DFT results

According to HISS, an Au substitutional on Pt (6-fold site) in Ga4Pt4La3 (No. 12) (substituted fraction x = 1/12) has a mean density of states in a window of roughly ±0.4 eV centred on E_F of 0.392 states/eV per atom.

At the PET-OMAD-S (machine-learned potential) level, Ga2Ti2Hf (No. 127) shows a formation enthalpy of -0.5 eV per atom.

According to DFT (LDA), ZnLi2SiSe2Te2 (No. 5) has a calculated band gap of 1.2 eV.

According to DFT-PBEsol, a Gd substitutional on Nb in IrNb (No. 123) (substituted fraction x = 1/16) has a unit cell dimension a of 2.862 Å, a c lattice constant of 3.853 Å, a ⟨d⟩ from the doped site to its 12 NNs of 2.907 Å and an atomic volume change ΔΩ/Ω_0 of 1.481 %.

According to hybrid DFT (HSE06), HgCd4MgS6 (No. 8) has a calculated largest E_g near the Fermi energy of 2.091 eV and a calculated ε(lowest unoccupied) − ε(highest occupied) of 2.091 eV.

According to r2SCAN+rVV10, neutral Cr on the Mo site in CrMo3Hf2 (No. 166) (24-atom host supercell) has a mean density of states in a window of roughly ±0.4 eV centred on E_F of 0.594 states/eV per atom.

At the hybrid DFT (HSE06) level, the (100) surface of Cd5SSe4 (I-4) (9.5 Å film) shows an ionization potential (IP) of 6.1 eV.

According to r2SCAN+rVV10, a neutral Ti vacancy (site 1 of 2) in VTi2ZrN4 (No. 22) (32-atom host supercell) has a mean density of states in a window of roughly ±0.4 eV centred on E_F of 0.328 states/eV per atom, a net spin magnetization integrated over the cell of 0.000 μB and a highest spin magnetic moment among all atomic sites of 1.704 μB.

According to DFT (r2SCAN), BiAu2Ag2In2Sb (No. 38) (remark: doubtful: the cell and its end members may not have kept one structure) has a ΔH_mix relative to In2Au4BiSb (Amm2) and In2Ag4BiSb (Amm2) of 0.976 meV per atom.

At the hybrid DFT (HSE06) level, a neutral Hf vacancy (next to 5 S and 1 Se) in a sheet of Hf3S3Se2Te (27-atom cell) shows a distance between the outermost atomic planes of 3.643 Å, an average outward displacement of the defect's nearest neighbors of 0.311 Å and a max. displacement of host atoms of 1.074 Å.

According to DFT (r2SCAN), In4CdAs4Se(11-20) surface (No. 160) (d_slab = 8.6 Å) has an electron affinity (EA) of 4.1 eV.

According to HISS, Hf3S4Te2 (No. 12) (remark: doubtful: the average over energy may be far from the value at the Fermi level itself, and can even change the other way) has a mean density of states in a window of roughly ±0.4 eV centred on E_F of 0.049 states/eV per atom.

At the DFT-PBEsol level, CoGe2(101) surface (No. 140) (d_slab = 3.8 Å) shows a vacuum work function of 4.8 eV.

At the DFT-PBEsol level, K2AgNiBr6 (R-3) shows a cell volume per atom of 27 Å³ per atom.

At the HSE03 level, W3ZrHf2N6 (No. 143) (remark: doubtful: it includes the strain energy of another functional's geometry) shows a ΔH_mix relative to HfWN2 (P-6) and ZrWN2 (P-6) of 2.209 meV per atom.

At the DFT (r2SCAN) level, the (100) surface of BaLaNO (Pca21) (11.1 Å film) shows a specific surface energy of 0.6 J m⁻².

According to BLYP, neutral Mg on the In site (site 4 of 5) in Sn3In12Mg (No. 123) (supercell size: 32 atoms, reference: pure elements) (remark: doubtful: it includes the strain energy of another functional's geometry) has a defect formation enthalpy ΔH_f of -0.5 eV.

According to DFT (LDA), In2Sc3Y2N7 (No. 107) has a calculated ε(lowest unoccupied) − ε(highest occupied) of 0.127 eV.

According to r2SCAN+D3(BJ)-ATM, In2PdSc (No. 63) (remark: doubtful: it includes the strain energy of another functional's geometry) has a formation enthalpy of -0.7 eV per atom.

At the r2SCAN+SOC level, In substituting for Sn (site 2 of 4) in Au5GaSn4 (P1) (1 in 12) (remark: doubtful: it includes the strain energy of another functional's geometry) shows a substitutional energy of -0.3 eV.

According to hybrid DFT (HSE06), Ag3Te (P63/mmc) has a calculated band gap of 0.0 eV.

At the PET-OMat-S (machine-learned potential) level, a Ru substitutional on Nb in NbLaNaKO5 (No. 129) (substituted fraction x = 1/4) shows a substitutional energy of 6.7 eV.

At the DFT (LDA) level, an isolated sheet of MnMg2Cl6 shows a highest spin magnetic moment among all atomic sites of 4.392 μB.

At the DFT-PBEsol level, Cu2HgSnSe3S (Cm) shows a formation enthalpy of -0.3 eV per atom.

At the DFT (r2SCAN) level, neutral Pu on the Rh site in Rh3Pu (No. 221) (32-atom host supercell) shows a mean density of states in a window of roughly ±0.4 eV centred on E_F of 1.052 states/eV per atom, a spin polarisation of the electronic states near the Fermi level of 35.51 %, a net spin magnetization integrated over the cell of 34.13 μB and a highest spin magnetic moment among all atomic sites of 4.839 μB.

According to BEEF-vdW, a (10-11)-cut slab of AgPt (film thickness ca. 9 Å, Miller–Bravais indices {20-21} in the hexagonal parent, Au substitution at the outermost Ag positions) has a mean density of states in a window of roughly ±0.2 eV centred on E_F of 0.844 states/eV per atom.

At the DFT (r2SCAN) level, a neutral Pd vacancy in PdIr9W2 (No. 123) (supercell size: 48 atoms, reference: pure elements) shows a defect formation enthalpy ΔH_f of 1.5 eV.

According to hybrid DFT (HSE06), InAu3Y3Mg2(010) surface (No. 38) (d_slab = 6.5 Å) has a calculated band gap of 0.0 eV.

At the TM level, an Au substitutional on Sn in hexagonal SnMn3 (No. 194) (substituted fraction x = 1/6) (remark: doubtful: it includes the strain energy of another functional's geometry) shows a substitutional energy of 1.0 eV.

At the DFT (r2SCAN) level, SrBi2HfSO5 (P1) shows a formation enthalpy of -2.2 eV per atom.

At the MACE-MPA-0 (machine-learned potential) level, the (101) surface of Ti4TaRu5 (P4/mmm) (12.0 Å film) shows a specific surface energy of 2.7 J m⁻².

At the DFT-PBEsol level, a Zr substitutional on Nb (4-fold site) in Nb5SrO8 (No. 83) (substituted fraction x = 1/10) (remark: doubtful: the average over energy may be far from the value at the Fermi level itself, and can even change the other way) shows a mean density of states in a window of roughly ±0.4 eV centred on E_F of 0.225 states/eV per atom.